First-principles data

Q: What does MACE-MPA-0 (machine-learned potential) give for ZrHfCo4Si4 (space group Cmmm)?
A: The bulk modulus is 189 GPa.

Q: What does GGA-PBEsol give for SnSi (space group F-43m)?
A: The bulk modulus is 62 GPa.

Q: What does PET-OMat-S (machine-learned potential) give for NbTaCN (space group Pmm2)?
A: The bulk modulus is 288 GPa.

Task: estimate the SevenNet-0 (machine-learned potential) result for CdAgLi2 (space group F-43m).
Answer: bulk modulus 38 GPa

Q: What does DFT-LDA give for Au2HgSiTe4 (space group I-42m)?
A: The bulk modulus is 61 GPa.

Task: estimate the GGA-PBEsol result for Al4As3P (space group P-43m).
Answer: bulk modulus 76 GPa

Task: estimate the MACE-MPA-0 (machine-learned potential) result for AlScGaBN4 (space group Aem2).
Answer: bulk modulus 184 GPa

Q: What does SevenNet-l3i5 (machine-learned potential) give for GaAlSc2O6 (space group Cm)?
A: The bulk modulus is 149 GPa.

Task: estimate the PET-OMat-S+D3(BJ) (machine-learned potential) result for In4Ga2P3As3 (space group Cm).
Answer: bulk modulus 62 GPa

Q: What does GGA-PBEsol give for NiVSi (space group F-43m)?
A: The bulk modulus is 184 GPa.

Q: What does PET-OMat-S (machine-learned potential) give for ThP2 (space group Pnma)?
A: The bulk modulus is 98 GPa.

Q: What does EAM (force field) give for Mo3W2CoTa3 (space group R3)?
A: The bulk modulus is 219 GPa.

Q: What does PET-OMAD-S (machine-learned potential) give for Nb2TiN3 (space group Cmcm)?
A: The bulk modulus is 281 GPa.

Q: What does r²SCAN give for GaAl2AsP2 (space group Imm2)?
A: The bulk modulus is 85 GPa.

Q: What does PET-OMAD-S (machine-learned potential) give for WNb3Ta2C6 (space group C2/m)?
A: The bulk modulus is 295 GPa.

Task: estimate the GGA-PBE result for YPtSb (space group F-43m).
Answer: bulk modulus 96 GPa